Relaxed structures from a DFT study of an O vacancy near the interface of Al2O3 on As-terminated In0.5Ga0.5As(001)

They can include metastable forms and reference structures, such as a clean host or a free molecule. Learned potentials proposed many of the starting structures, and made any amorphous part.

A periodic cell (Al58As56Ga24H4In24O80, charge +1, net moment 1 μB), relaxed in r2SCAN:
246
Lattice="11.849 0 0 0 11.7451 0 -0.5169 -0.4714 31.2563" pbc="T T T"
As 0.93 0.747 0.223
As 7.939 2.073 0.218
As 4.129 4.707 0.192
As 8.147 7.716 0.27
As 10.659 4.861 0.401
H 5.22 5.75 0.379
As 0.678 6.527 0.479
As 9.597 9.706 0.627
As 3.989 9.925 0.644
In 11.799 2.782 1.564
Ga 8.532 0.024 1.735
In 5.749 2.981 1.665
In 5.973 8.632 1.702
Ga 2.624 11.669 1.737
Ga 2.599 5.688 1.872
Ga 9.036 5.948 1.889
In 11.675 8.623 1.882
As 4.154 1.396 3.081
As 10.088 1.411 3.101
As 7.404 4.444 3.109
As 4.128 7.235 3.125
As 1.416 4.13 3.311
As 1.421 10.138 3.273
As 7.324 10.22 3.278
As 10.158 7.309 3.538
Ga 8.706 2.858 4.592
In 5.678 -0.054 4.684
Ga 2.866 2.789 4.723
In 5.738 5.782 4.662
Ga 2.822 8.687 4.7
In 11.615 11.657 4.656
In 11.738 5.669 4.804
Ga 8.706 8.789 4.822
As 1.444 1.322 6.13
As 7.348 1.397 6.096
As 10.038 4.249 6.17
As 4.199 4.28 6.163
As 1.479 7.217 6.175
As 7.3 7.265 6.166
As 4.145 10.177 6.162
As 10.096 10.222 6.226
Ga 8.7 -0.055 7.622
In 11.693 2.796 7.617
Ga 2.818 5.745 7.628
Ga 8.683 5.773 7.613
Ga 2.774 11.616 7.645
In 5.785 2.819 7.656
In 5.739 8.727 7.676
In 11.7 8.686 7.65
As 4.163 1.338 9.097
As 10.082 1.358 9.088
As 1.428 4.296 9.07
As 7.346 4.322 9.114
As 4.152 7.205 9.093
As 10.057 7.225 9.085
As 1.435 10.156 9.123
As 7.359 10.213 9.094
Ga 2.794 2.829 10.54
Ga 8.739 2.844 10.539
In 5.771 -0.103 10.616
In 11.669 -0.113 10.576
In 11.638 5.725 10.557
In 5.718 5.759 10.606
Ga 2.788 8.644 10.568
Ga 8.711 8.73 10.569
As 1.404 1.406 12
As 7.383 1.429 12.03
As 1.377 7.19 12.013
As 7.326 7.25 12.02
As 4.202 10.073 12.002
As 10.092 4.229 12.059
As 4.136 4.256 12.069
As 10.092 10.177 12.057
Ga 2.807 -0.139 13.313
Ga 8.673 5.73 13.421
Ga 8.773 -0.004 13.494
Ga 2.684 5.689 13.494
In -0.174 8.668 13.53
In -0.153 2.807 13.616
In 5.807 2.857 13.574
In 5.769 8.659 13.615
As 4.152 1.258 14.798
As 1.446 10.266 14.827
As 4.022 7.128 14.942
As 9.983 7.153 14.89
As 7.429 10.288 14.904
As 1.401 4.266 15.149
As 7.331 4.434 15.066
As 10.139 1.352 15.15
Ga 8.799 8.797 16.332
Ga 2.862 8.868 16.287
In 5.637 -0.191 16.383
Ga 2.794 2.538 16.413
Ga 8.709 2.939 16.475
In 11.536 5.793 16.502
In -0.078 -0.223 16.626
In 5.528 5.73 16.593
As 0.771 7.983 17.511
As 6.599 7.981 17.522
H 8.44 0.328 17.74
As 2.134 0.601 17.789
As 7.334 1.367 17.77
As 4.572 3.514 17.765
As 10.659 9.475 17.944
As 4.686 9.61 17.878
As 9.988 4.501 18.242
H 1.105 7.701 18.962
Al 3.002 3.943 19.438
O 1.398 4.647 19.749
O 9.595 -0.274 19.765
O 6.872 5.888 19.829
Al -0.175 3.724 19.857
Al 6.915 7.835 19.919
O -0.008 1.937 19.976
Al 8.629 5.697 19.971
Al 1.573 1.044 20.089
Al 7.465 1.731 20.198
O 6.937 9.601 20.217
O 4.505 0.35 20.317
O 8.77 7.471 20.409
Al 10.404 1.015 20.517
O 9.138 2.304 20.53
O 3.813 5.148 20.566
Al 8.323 10.656 20.562
Al 5.611 10.811 20.612
O 2.737 2.496 20.678
O 6.099 2.79 20.711
Al 4.5 1.962 20.763
Al 5.467 5.736 20.879
O 7.11 0.159 20.959
Al 2.119 5.826 21.04
O 5.444 7.503 21.093
O 1.154 -0.141 21.282
O 2.623 7.503 21.407
O 11.13 3.863 21.576
O 8.734 4.939 21.597
O 0.375 6.378 21.595
Al 9.841 8.232 21.668
O -0.312 8.883 21.858
O 9.127 9.852 21.919
Al 9.341 3.305 22.012
Al 4.128 8.309 22.005
O 4.716 10.028 22.011
O 10.508 0.691 22.296
O 6.236 5.121 22.412
Al 1.069 7.833 22.39
Al 0.655 10.392 22.378
O 4.412 2.642 22.506
Al 6.18 3.318 22.464
O 1.971 4.742 22.499
O 7.795 2.538 22.649
Al 0.171 4.974 22.618
Al 2.693 3.166 22.701
Al 7.925 5.883 22.911
O 9.283 7.144 22.996
O 1.932 9.372 23.032
O 1.23 2.388 23.302
Al 9.765 10.811 23.271
Al 11.41 1.782 23.37
Al 4.779 10.969 23.57
O 5.886 0.729 23.75
O 10.108 2.961 23.669
O 4.091 7.709 23.717
O -0.393 10.72 23.854
O 8.463 -0.017 24.009
Al 7.479 1.445 24
O 3.527 0.505 24.12
O 1.232 7.262 24.094
O 7.086 7.032 24.244
O 6.107 3.142 24.316
O 11.431 5.151 24.307
Al 4.631 1.935 24.419
O 8.315 4.834 24.371
O 6.107 9.981 24.369
Al 2.565 8.54 24.549
O 3.207 3.283 24.613
Al 8.807 7.687 24.634
O 9.055 9.409 24.559
Al 5.385 7.172 24.777
Al 9.953 4.264 24.878
O 3.729 9.954 24.852
Al 7.698 10.415 24.955
O -0.021 1.381 25.059
Al 6.675 4.628 25.088
Al 1.524 2.389 25.194
O 5.105 5.469 25.261
Al 0.823 6.023 25.322
Al 0.047 -0.348 25.462
Al 2.981 -0.316 25.661
O 7.908 1.644 25.79
Al 3.59 4.613 25.789
O 2.503 5.941 25.945
O 9.559 6.936 25.978
Al 5.296 9.835 25.988
O 1.003 3.726 26.207
O 2.425 1.274 26.292
O 4.93 1.952 26.255
O 5.296 8.074 26.314
O 2.152 8.516 26.316
O 9.87 3.428 26.426
O 10.346 0 26.456
Al 9.558 1.623 26.556
O 7.083 10.234 26.594
Al 6.559 2.316 26.725
O 6.82 4.079 26.734
O 0.307 6.68 26.907
O 4.389 11.095 26.878
Al 10.595 7.508 27.242
O 11.125 9.207 27.338
O 3.502 3.849 27.434
Al 1.096 9.576 27.373
Al 3.503 2.028 27.514
Al 2.132 6.993 27.468
Al 1.098 3.653 27.956
Al 5.21 7.592 28.042
Al 10.601 10.813 27.962
O 9.377 1.902 28.338
Al 9.683 3.678 28.258
Al 6.75 4.807 28.334
O 3.815 6.53 28.264
Al 7.666 10.004 28.258
O 6.888 2.015 28.402
O 6.582 6.543 28.42
O 8.354 8.446 28.401
O 0.459 11.132 28.357
O 1.842 2.13 28.603
Al 4.743 11.224 28.634
O 11.34 4.077 28.663
O 1.673 5.269 28.704
O 1.769 8.434 28.689
O 9.032 11.097 28.709
O 8.458 4.876 28.754
O 10.324 6.725 28.831
O 4.699 9.128 28.784
O 4.434 1.327 28.896
Al 3.601 4.878 28.959
O 6.529 11.17 29.006
Al 8.424 6.824 29.068
Al 8 0.804 29.17
O 5.408 4.078 29.207
O 2.961 11.023 29.181
Al 1.552 0.469 29.336
Al -0.104 5.698 29.34
Al 3.067 9.264 29.556
Al 5.665 2.338 29.677
H 9.494 9.416 30.449

A periodic cell (Al58As56Ga24H4In24O80, charge +2), relaxed in r2SCAN:
246
Lattice="11.849 0 0 0 11.7451 0 -0.5169 -0.4714 31.2563" pbc="T T T"
As 7.945 2.079 0.203
As 4.121 4.717 0.167
As 0.599 6.529 0.221
As 8.283 7.789 0.206
As 0.936 0.724 0.266
As 10.626 4.825 0.304
H 5.207 5.762 0.366
As 9.71 9.79 0.603
As 3.746 9.529 0.923
In 6.198 8.865 1.448
In -0.022 2.829 1.546
In 5.698 2.982 1.6
Ga 8.58 0.091 1.726
Ga 2.465 5.776 1.662
Ga 9.094 5.948 1.84
In 11.746 8.578 1.791
Ga 2.561 11.623 1.841
As 3.872 7.631 2.632
As 4.145 1.401 3.049
As 7.386 4.478 2.999
As 10.083 1.516 3.086
As 1.434 4.24 3.242
As 1.258 10.203 3.329
As 7.368 10.298 3.259
As 10.18 7.343 3.477
Ga 2.862 2.858 4.638
Ga 8.683 2.93 4.582
Ga 2.734 8.78 4.642
In 5.677 -0.01 4.667
In 11.539 0.048 4.702
In 5.924 5.787 4.708
In 11.735 5.712 4.779
Ga 8.763 8.851 4.766
As 1.453 1.42 6.097
As 7.332 1.458 6.071
As 10.028 4.31 6.149
As 4.179 4.397 6.066
As 1.475 7.269 6.136
As 4.123 10.216 6.109
As 7.339 7.389 6.16
As 10.078 10.286 6.231
Ga 2.774 -0.062 7.604
Ga 8.674 0.005 7.624
In 5.774 2.913 7.609
In 11.686 2.861 7.611
Ga 2.811 5.826 7.611
Ga 8.697 5.83 7.617
In 11.711 8.75 7.631
In 5.708 8.805 7.666
As 4.157 1.417 9.048
As 1.429 4.364 9.046
As 10.077 1.41 9.071
As 7.338 4.385 9.092
As 4.153 7.26 9.08
As 10.064 7.295 9.068
As 1.44 10.228 9.095
As 7.338 10.274 9.086
Ga 2.787 2.886 10.523
Ga 8.731 2.895 10.526
In 11.664 -0.062 10.567
In 5.755 -0.026 10.599
In 5.713 5.81 10.606
In 11.637 5.785 10.55
Ga 2.783 8.707 10.553
Ga 8.702 8.786 10.562
As 1.402 1.459 11.982
As 7.378 1.482 12.018
As 10.088 4.28 12.039
As 1.377 7.249 11.998
As 7.326 7.299 12.01
As 4.197 10.134 11.98
As 10.089 10.224 12.045
As 4.132 4.301 12.057
Ga 2.799 -0.091 13.305
Ga 8.669 5.772 13.418
Ga 8.764 0.038 13.487
Ga 2.677 5.737 13.484
In -0.182 8.71 13.531
In -0.16 2.853 13.605
In 5.8 2.9 13.576
In 5.762 8.711 13.601
As 4.147 1.295 14.794
As 1.445 10.308 14.818
As 4.022 7.172 14.926
As 9.982 7.186 14.891
As 7.423 10.325 14.897
As 10.136 1.39 15.136
As 1.395 4.31 15.137
As 7.33 4.472 15.063
Ga 8.791 8.83 16.331
Ga 2.858 8.903 16.282
In 5.628 -0.158 16.384
Ga 2.787 2.58 16.408
Ga 8.707 2.969 16.475
In 11.528 5.819 16.512
In -0.084 -0.187 16.618
In 5.517 5.765 16.584
As 0.769 8.015 17.502
As 6.597 8 17.528
H 8.438 0.349 17.726
As 2.128 0.637 17.782
As 7.333 1.39 17.765
As 4.561 3.553 17.759
As 10.656 9.509 17.936
As 4.688 9.634 17.878
As 9.996 4.5 18.253
H 1.11 7.746 18.954
Al 2.995 3.936 19.453
O 9.57 -0.285 19.769
O 1.389 4.634 19.785
O 6.857 5.875 19.844
Al -0.181 3.71 19.89
Al 6.899 7.813 19.93
O -0.015 1.92 19.998
Al 8.617 5.679 19.977
Al 1.571 1.03 20.097
Al 7.457 1.716 20.198
O 6.917 9.575 20.239
O 4.474 0.321 20.333
O 8.764 7.453 20.401
Al 10.392 0.996 20.521
O 9.132 2.288 20.543
O 3.802 5.126 20.598
Al 8.303 10.636 20.565
Al 5.586 10.783 20.615
O 2.737 2.483 20.689
O 6.084 2.766 20.721
Al 4.49 1.93 20.784
O 7.087 0.142 20.949
Al 5.455 5.714 20.899
Al 2.106 5.798 21.082
O 5.425 7.479 21.117
O 1.159 -0.166 21.285
O 2.598 7.473 21.451
O 11.131 3.837 21.617
O 8.72 4.911 21.602
O 0.36 6.338 21.665
Al 9.831 8.209 21.661
O -0.319 8.855 21.858
O 9.119 9.829 21.916
Al 9.336 3.284 22.027
Al 4.107 8.279 22.033
O 4.696 9.998 22.025
O 10.507 0.661 22.3
O 6.225 5.09 22.433
Al 1.041 7.804 22.436
Al 0.657 10.362 22.374
O 4.409 2.598 22.527
Al 6.171 3.286 22.476
O 1.982 4.722 22.546
O 7.788 2.515 22.66
Al 2.695 3.14 22.718
Al 0.181 4.928 22.686
Al 7.913 5.846 22.92
O 9.256 7.118 22.983
O 1.924 9.343 23.057
O 1.229 2.369 23.306
Al 9.77 10.794 23.255
Al 11.413 1.759 23.367
Al 4.768 10.932 23.579
O 10.103 2.931 23.691
O 5.888 0.685 23.753
O 4.065 7.678 23.753
O 11.45 10.671 23.853
O 8.459 -0.054 23.999
Al 7.483 1.41 23.999
O 3.524 0.453 24.149
O 1.153 7.287 24.176
O 6.097 3.104 24.334
O 7.075 6.994 24.281
Al 4.63 1.885 24.429
O 8.302 4.805 24.388
O 11.433 5.115 24.382
O 6.087 9.936 24.381
O 3.207 3.224 24.633
Al 8.81 7.656 24.62
Al 2.542 8.517 24.582
O 9.048 9.377 24.565
Al 5.37 7.146 24.804
Al 9.936 4.229 24.904
O 3.723 9.91 24.89
Al 7.685 10.38 24.932
O -0.003 1.319 25.037
Al 6.645 4.605 25.09
Al 1.535 2.321 25.209
O 5.066 5.442 25.279
Al 0.721 6.083 25.427
Al 0.062 11.343 25.452
Al 2.967 -0.375 25.692
O 7.936 1.608 25.784
Al 3.541 4.573 25.794
O 9.654 6.928 25.924
O 2.422 5.883 25.979
Al 5.288 9.804 26.007
O 2.434 1.209 26.325
O 4.957 1.836 26.258
O 1.019 3.598 26.275
O 5.299 8.048 26.357
O 2.147 8.441 26.364
O 10.407 -0.005 26.501
O 9.859 3.399 26.453
Al 9.577 1.6 26.569
O 7.089 10.219 26.585
Al 6.575 2.267 26.705
O 6.798 4.039 26.734
O 4.339 10.976 26.976
O 0.26 6.623 27.149
Al 10.333 7.658 27.343
O 3.569 3.768 27.418
O 11.159 9.225 27.4
Al 1.13 9.508 27.439
Al 3.548 1.948 27.515
Al 2.191 6.937 27.51
Al 1.122 3.536 28.008
Al 10.698 10.852 28.015
Al 5.217 7.548 28.074
O 8.534 8.365 28.176
Al 7.756 9.946 28.201
Al 9.699 3.641 28.294
Al 6.75 4.769 28.327
O 3.858 6.453 28.258
O 6.91 1.92 28.374
O 9.408 1.855 28.365
O 6.614 6.526 28.44
O 0.579 11.082 28.418
O 11.363 4.068 28.631
O 1.913 2.05 28.673
O 1.757 5.165 28.677
O 9.087 11.045 28.718
Al 4.777 11.113 28.718
O 8.445 4.824 28.753
O 10.241 6.688 28.836
O 1.829 8.371 28.751
O 4.467 1.235 28.91
Al 3.625 4.792 28.937
Al -0.041 5.792 28.945
O 4.725 9.023 28.928
O 6.588 11.043 29.03
Al 8.419 6.77 29.053
Al 8.033 0.744 29.171
O 5.438 4.012 29.213
Al 1.655 0.4 29.44
O 3.063 10.917 29.458
Al 5.701 2.269 29.649
Al 3.101 9.133 29.713
H 9.599 9.51 30.425

A periodic cell (Al58As56Ga24H4In24O80), relaxed in r2SCAN:
246
Lattice="11.849 0 0 0 11.7451 0 -0.5169 -0.4714 31.2563" pbc="T T T"
As 0.864 0.636 0.104
As 7.986 2.03 0.225
As 4.148 4.682 0.295
As 8.051 7.67 0.321
H 5.264 5.709 0.449
As 10.773 4.956 0.536
As 3.347 9.236 0.466
As 0.796 6.648 0.638
As 9.565 9.623 0.651
In -0.005 2.701 1.489
In 5.687 8.725 1.498
Ga 2.592 11.371 1.488
Ga 8.519 -0.026 1.714
In 5.749 2.89 1.697
Ga 8.976 5.948 1.919
Ga 2.651 5.736 1.995
In 11.625 8.643 2.014
As 4.079 1.244 2.941
As 10.098 1.375 3.064
As 7.397 4.386 3.121
As 4.202 7.219 3.216
As 7.208 10.157 3.156
As 1.426 4.064 3.276
As 1.411 10.156 3.313
As 10.104 7.259 3.589
Ga 2.866 2.686 4.644
Ga 8.71 2.808 4.567
In 5.64 11.66 4.607
In 5.742 5.724 4.695
Ga 2.806 8.655 4.695
In 11.6 11.653 4.662
In 11.737 5.598 4.773
Ga 8.609 8.768 4.763
As 7.314 1.356 6.047
As 1.433 1.304 6.125
As 4.171 4.198 6.123
As 1.446 7.181 6.148
As 4.13 10.165 6.143
As 10.022 4.214 6.154
As 7.279 7.24 6.172
As 10.03 10.198 6.166
Ga 8.666 -0.078 7.577
In 5.768 2.781 7.619
In 11.684 2.78 7.595
Ga 2.8 5.701 7.574
Ga 8.676 5.758 7.588
In 11.652 8.668 7.585
Ga 2.76 11.595 7.62
In 5.708 8.712 7.651
As 10.056 1.337 9.042
As 1.415 4.28 9.044
As 4.12 7.179 9.048
As 4.141 1.323 9.075
As 7.322 4.305 9.071
As 10.035 7.219 9.059
As 1.394 10.136 9.072
As 7.33 10.202 9.064
In 11.649 -0.118 10.531
Ga 2.78 2.822 10.512
Ga 8.722 2.835 10.485
In 11.624 5.719 10.507
Ga 2.755 8.631 10.511
Ga 8.681 8.727 10.531
In 5.75 -0.109 10.58
In 5.697 5.75 10.559
As 4.163 10.077 11.945
As 1.375 1.409 11.966
As 7.363 1.434 11.98
As 10.071 4.227 12.002
As 4.121 4.256 12.036
As 1.356 7.181 11.96
As 7.293 7.251 11.98
As 10.06 10.187 12.011
Ga 2.787 -0.129 13.272
Ga 8.744 0.011 13.446
Ga 2.663 5.695 13.447
Ga 8.656 5.726 13.358
In -0.2 8.667 13.45
In 5.805 2.865 13.532
In -0.176 2.829 13.577
In 5.732 8.682 13.556
As 4.144 1.277 14.75
As 9.955 7.171 14.813
As 1.399 10.266 14.751
As 3.974 7.173 14.877
As 7.389 10.315 14.854
As 7.32 4.46 15.017
As 10.093 1.388 15.106
As 1.378 4.292 15.106
Ga 8.744 8.794 16.247
Ga 2.833 8.921 16.236
In 5.604 -0.174 16.356
Ga 2.797 2.571 16.372
In 11.527 5.861 16.435
In -0.122 -0.198 16.528
Ga 8.686 2.983 16.457
In 5.492 5.781 16.493
As 6.583 7.988 17.478
As 0.711 8.055 17.49
As 2.104 0.573 17.649
As 4.571 3.631 17.675
H 8.393 0.388 17.792
As 7.277 1.433 17.772
As 10.569 9.527 17.843
As 4.656 9.611 17.831
As 10.007 4.625 18.221
H 1 7.743 18.945
Al 3.084 4.011 19.439
O 0.034 2.163 19.798
Al -0.098 3.945 19.818
O 1.497 4.78 19.793
O 6.936 5.919 19.813
O 9.774 -0.095 19.851
Al 1.548 1.148 19.895
Al 6.976 7.884 19.874
Al 8.688 5.779 20.002
O 7.024 9.679 20.09
Al 7.415 1.845 20.201
O 4.588 0.315 20.411
Al 10.431 1.366 20.387
O 2.797 2.449 20.352
O 8.814 7.558 20.436
Al 8.438 10.716 20.368
O 9.063 2.529 20.455
O 3.881 5.151 20.644
Al 5.769 10.866 20.695
O 5.993 2.771 20.818
O 7.265 0.217 20.921
Al 4.393 1.903 20.923
Al 5.533 5.762 20.871
O 1.053 0.007 21.12
O 5.543 7.542 21.057
Al 2.21 5.802 21.184
O 11.15 4.002 21.516
O 2.742 7.514 21.461
O 8.764 5.082 21.651
Al 9.878 8.332 21.718
O 0.508 6.434 21.76
O -0.223 8.919 21.819
O 9.189 9.983 21.822
Al 9.382 3.444 22.025
Al 4.277 8.338 22.02
O 5.008 10.016 22.105
O 10.488 1.214 22.218
Al 0.709 10.503 22.226
O 6.241 5.161 22.425
Al 1.205 7.951 22.39
Al 6.156 3.346 22.523
O 4.199 2.639 22.588
O 1.904 4.626 22.605
O 7.857 2.668 22.682
Al 0.124 5.019 22.706
Al 9.838 11.345 22.731
Al 7.885 5.984 22.95
O 2.065 9.584 22.884
O 9.287 7.262 23.054
Al 2.604 3.178 23.232
O 5.965 0.907 23.503
O 11.355 10.924 23.538
Al 11.265 1.978 23.637
Al 5.129 11.03 23.635
O 10.188 3.381 23.709
O 4.15 7.715 23.704
O 1.178 2.225 23.764
O 8.702 0.096 23.923
Al 7.567 1.448 23.919
O 7.073 7.207 24.237
O 1.432 7.592 24.176
O 3.729 0.431 24.252
O 6.058 3.204 24.326
O 8.226 4.98 24.44
O -0.319 5.394 24.414
Al 2.735 8.904 24.441
Al 4.662 1.959 24.467
O 6.582 10.399 24.568
Al 8.802 7.706 24.724
O 3.345 3.348 24.819
Al 5.388 7.197 24.833
O 9.327 9.375 24.839
O 4.234 9.9 24.767
Al 9.923 4.646 25.054
Al 6.64 4.611 25.173
Al 10.974 10.19 25.185
Al 0.871 6.386 25.31
Al 8.204 10.694 25.33
O 11.241 1.488 25.357
O 5.115 5.522 25.4
Al 1.142 1.989 25.623
O 7.916 1.595 25.709
Al 3.293 11.256 25.752
O 2.156 9.844 25.914
Al 3.585 4.653 25.97
O 9.584 6.756 25.99
Al 5.686 9.841 26.032
O 2.433 5.969 26.108
O 9.779 -0.354 26.337
O 4.951 1.883 26.297
O 2.407 0.985 26.4
Al 9.694 1.584 26.352
O 9.771 3.556 26.441
O 5.388 8.074 26.379
O 0.997 3.465 26.469
Al 6.599 2.205 26.731
O 6.806 3.975 26.778
O 7.342 10.089 26.794
O 0.297 6.92 26.875
O 4.675 11.017 26.917
Al 0.813 9.555 27.104
Al 10.486 7.435 27.409
Al 3.499 1.947 27.56
O 3.549 3.811 27.578
Al 1.966 6.662 27.79
O 10.946 9.086 27.82
Al 10.52 10.798 27.948
Al 5.19 7.5 28.088
O 0.41 11.204 28.071
O 9.462 1.729 28.169
Al 9.653 3.528 28.231
Al 1.037 3.55 28.181
O 1.901 8.43 28.209
O 6.963 1.875 28.389
Al 6.782 4.675 28.378
O 3.796 6.382 28.411
O 6.54 6.396 28.476
O 8.373 8.242 28.511
Al 7.748 9.846 28.488
O 1.907 2.053 28.689
Al 4.81 11.106 28.685
O 1.391 5.261 28.807
O 4.724 9.046 28.826
O 4.492 1.228 28.913
O 11.256 3.808 28.871
O 8.441 4.686 28.876
O 10.267 6.481 28.897
O 9.082 10.984 28.927
Al 3.869 4.721 29.119
O 2.963 10.967 29.081
O 6.574 11.045 29.144
Al 1.523 0.346 29.222
Al 8.08 0.702 29.174
Al 8.392 6.647 29.229
O 5.517 3.913 29.314
Al 3.015 9.205 29.39
Al 5.763 2.152 29.703
Al -0.351 5.422 29.666
H 9.573 9.25 30.504

A periodic cell (Al58As56Ga24H4In24O80), relaxed in r2SCAN:
246
Lattice="11.849 0 0 0 11.7451 0 -0.5169 -0.4714 31.2563" pbc="T T T"
As 0.934 0.738 0.21
As 7.946 2.076 0.233
As 4.139 4.717 0.206
As 8.115 7.735 0.264
As 10.662 4.847 0.41
H 5.249 5.738 0.399
As 0.685 6.513 0.519
As 3.472 9.35 0.631
As 9.599 9.698 0.639
In 11.807 2.755 1.563
In 5.793 8.719 1.566
Ga 2.652 11.466 1.6
Ga 8.523 0.007 1.745
In 5.726 2.943 1.685
Ga 2.635 5.713 1.918
Ga 9.008 5.941 1.867
In 11.687 8.618 1.9
As 4.109 1.304 3.012
As 10.088 1.386 3.111
As 7.392 4.417 3.118
As 4.192 7.192 3.196
As 7.258 10.175 3.214
As 1.423 4.11 3.303
As 1.401 10.139 3.309
As 10.138 7.284 3.525
Ga 8.696 2.831 4.583
In 5.66 11.667 4.646
Ga 2.855 2.721 4.683
In 5.724 5.719 4.704
Ga 2.813 8.643 4.685
In 11.593 11.625 4.678
In 11.727 5.642 4.785
Ga 8.656 8.754 4.778
As 1.429 1.295 6.138
As 7.329 1.363 6.087
As 4.176 4.201 6.172
As 10.029 4.228 6.167
As 1.461 7.185 6.175
As 7.293 7.23 6.175
As 4.134 10.154 6.153
As 10.046 10.182 6.212
Ga 8.676 -0.086 7.612
In 11.683 2.777 7.61
Ga 2.802 5.7 7.61
Ga 8.68 5.751 7.612
In 11.673 8.657 7.627
Ga 2.768 11.585 7.636
In 5.772 2.771 7.659
In 5.723 8.704 7.66
As 4.151 1.301 9.111
As 10.067 1.331 9.079
As 1.416 4.268 9.079
As 7.336 4.292 9.108
As 4.137 7.174 9.079
As 10.049 7.202 9.095
As 1.415 10.125 9.111
As 7.341 10.185 9.098
Ga 2.785 2.802 10.54
Ga 8.73 2.82 10.529
In 5.76 -0.134 10.62
In 11.659 -0.136 10.56
In 5.708 5.735 10.591
In 11.631 5.703 10.557
Ga 2.774 8.615 10.552
Ga 8.698 8.707 10.566
As 1.392 1.38 12
As 7.375 1.407 12.029
As 1.37 7.167 12.016
As 7.312 7.226 12.018
As 4.184 10.045 12.002
As 4.129 4.237 12.067
As 10.081 4.206 12.059
As 10.083 10.16 12.054
Ga 2.798 -0.161 13.312
Ga 8.664 5.71 13.414
Ga 8.767 -0.02 13.49
Ga 2.679 5.67 13.493
In -0.181 8.653 13.521
In -0.16 2.787 13.613
In 5.802 2.841 13.568
In 5.758 8.639 13.61
As 4.147 1.242 14.796
As 1.435 10.25 14.83
As 4.014 7.111 14.947
As 9.975 7.139 14.883
As 7.421 10.272 14.9
As 1.395 4.247 15.15
As 7.325 4.418 15.067
As 10.133 1.337 15.155
Ga 8.792 8.783 16.325
Ga 2.857 8.857 16.286
In 5.636 -0.202 16.382
Ga 2.791 2.522 16.414
Ga 8.705 2.927 16.477
In 11.531 5.783 16.494
In -0.084 -0.234 16.63
In 5.529 5.72 16.593
As 0.761 7.973 17.511
As 6.594 7.975 17.522
H 8.438 0.32 17.752
As 2.128 0.588 17.793
As 7.331 1.359 17.78
As 4.571 3.506 17.764
As 10.648 9.463 17.942
As 4.678 9.602 17.877
As 9.987 4.507 18.248
H 1.087 7.682 18.963
Al 3.011 3.953 19.438
O 1.409 4.663 19.745
O 9.617 -0.252 19.77
O 6.883 5.903 19.83
Al -0.167 3.748 19.862
Al 6.926 7.853 19.917
O 0.001 1.962 19.977
Al 8.638 5.713 19.978
Al 1.579 1.064 20.087
Al 7.478 1.748 20.208
O 6.954 9.623 20.208
O 4.533 0.37 20.314
O 8.778 7.489 20.413
Al 10.418 1.04 20.526
O 9.15 2.326 20.538
O 3.826 5.166 20.558
Al 8.344 10.674 20.561
Al 5.636 10.834 20.625
O 2.748 2.506 20.664
O 6.113 2.807 20.715
Al 4.51 1.982 20.761
Al 5.478 5.755 20.879
O 7.134 0.176 20.973
Al 2.133 5.843 21.033
O 5.457 7.524 21.088
O 1.152 -0.118 21.28
O 2.64 7.521 21.393
O 11.141 3.887 21.581
O 8.743 4.96 21.606
O 0.389 6.396 21.584
Al 9.851 8.251 21.672
O -0.302 8.902 21.85
O 9.14 9.872 21.922
Al 9.352 3.327 22.022
Al 4.141 8.332 22.001
O 4.736 10.05 22.013
O 10.518 0.721 22.304
O 6.244 5.141 22.41
Al 1.085 7.856 22.371
Al 0.661 10.414 22.377
O 4.42 2.668 22.501
Al 6.189 3.338 22.468
O 1.986 4.765 22.495
Al 0.186 4.998 22.621
O 7.806 2.559 22.655
Al 2.709 3.194 22.728
Al 7.932 5.905 22.921
O 9.295 7.165 23
O 1.95 9.395 23.009
O 1.239 2.418 23.308
Al 9.772 10.831 23.28
Al 11.42 1.81 23.38
Al 4.793 10.992 23.576
O 5.896 0.754 23.749
O 10.119 2.991 23.679
O 4.106 7.729 23.709
O -0.385 10.735 23.852
O 8.473 0.008 24.016
Al 7.488 1.471 24.012
O 3.539 0.532 24.12
O 1.246 7.287 24.069
O 7.096 7.062 24.239
O 6.116 3.164 24.315
O 11.445 5.178 24.309
Al 4.644 1.956 24.433
O 8.321 4.857 24.381
O 6.122 10.009 24.373
Al 2.579 8.566 24.532
O 3.221 3.307 24.618
Al 8.819 7.709 24.64
O 9.067 9.432 24.558
Al 5.395 7.192 24.779
O 3.744 9.978 24.84
Al 9.965 4.294 24.894
Al 7.711 10.438 24.964
O -0.006 1.396 25.058
Al 6.682 4.64 25.102
Al 1.533 2.405 25.207
O 5.116 5.488 25.262
Al 0.829 6.073 25.314
Al 0.058 -0.33 25.466
Al 2.991 -0.296 25.662
O 7.911 1.665 25.803
Al 3.597 4.637 25.802
O 2.505 5.962 25.936
O 9.575 6.953 25.976
Al 5.309 9.854 25.994
O 1.01 3.733 26.221
O 2.443 1.295 26.296
O 4.943 1.978 26.262
O 5.302 8.094 26.312
O 2.157 8.539 26.281
O 9.876 3.45 26.438
O 10.354 0.026 26.457
Al 9.562 1.646 26.574
O 7.098 10.243 26.599
O 6.827 4.098 26.746
Al 6.567 2.334 26.754
O 0.314 6.717 26.891
O 4.402 11.119 26.871
Al 10.599 7.531 27.257
O 11.133 9.233 27.329
O 3.511 3.873 27.442
Al 1.11 9.595 27.357
Al 3.51 2.049 27.531
Al 2.136 7.025 27.464
Al 1.108 3.674 27.969
Al 5.211 7.621 28.05
Al 10.619 10.837 27.967
Al 9.692 3.698 28.282
Al 6.757 4.84 28.344
O 3.822 6.55 28.251
Al 7.688 10.015 28.264
O 0.485 11.159 28.329
O 9.386 1.921 28.351
O 6.903 2.036 28.424
O 6.587 6.575 28.42
O 8.391 8.457 28.388
O 1.859 2.149 28.609
O 1.787 8.469 28.644
Al 4.754 11.23 28.637
O 11.352 4.093 28.676
O 1.677 5.293 28.711
O 9.048 11.115 28.711
O 8.466 4.902 28.759
O 10.348 6.739 28.845
O 4.713 9.168 28.774
O 4.456 1.347 28.895
Al 3.607 4.907 28.973
O 6.547 11.184 29.003
Al 8.441 6.849 29.101
Al 8.006 0.813 29.192
O 5.418 4.103 29.212
O 2.983 11.05 29.19
Al 1.568 0.48 29.343
Al -0.094 5.706 29.384
Al 3.072 9.286 29.582
Al 5.672 2.362 29.699
H 9.515 9.423 30.468
